With transition-state theory on rev-vdW-DF2//r²SCAN+rVV10, we obtain for the reaction Mo(CO)6 → Mo(CO)5* + CO on a-SiO2 (4.1 OH/nm²) (lateral cell area 1.45 nm², under 10 Pa of gas) (remark: this method missed its lab check on sticking probabilities; one patch of a glass that a learned potential made; the slab has a lower form) an activation energy for reaction out of the adsorbed state from the Arrhenius equation at 250 °C of 1.14 eV, a log10 of the rate constant from the adsorbed state in s⁻¹ at 250 °C of 2.2, a base-10 logarithm of the reverse rate coefficient in s⁻¹ at 250 °C of 9.6 and a log10 of the reactive sticking probability at 250 °C of -10.3.
With transition-state theory on ωB97M-V//r²SCAN+rVV10, we obtain for the reaction N-H* + HfCp(NMe2)3 → N-Hf(C5H5)(NMe2)2* + HNMe2 (HfCp(NMe2)3 = (cyclopentadienyl)tris(dimethylamido)hafnium) at a full inhibitor layer of trichloro(propyl)silane (bound by Si(nPr)Cl3 + H* → SiC3H7Cl2* + HCl; 2.6 per nm²), less one molecule per cell, on a-Si3N4 with an areal density of 4.3 per nm² for NH2 and 4.3 per nm² for NH (lateral cell area 1.16 nm², under 10 Pa of gas) (remark: not checked against measurements; its edge-sharing tetrahedra may be unusually reactive; one patch of a glass that a learned potential made; the slab has a lower form; with estimated vibrations) an activation energy for reaction out of the adsorbed state from the Arrhenius equation at 250 °C of 1.48 eV, a log10 of the rate constant from the adsorbed state in s⁻¹ at 250 °C of -5.9, a base-10 logarithm of the reverse rate coefficient in s⁻¹ at 250 °C of 9.8 and a log10 of the reactive sticking probability at 250 °C of -18.1.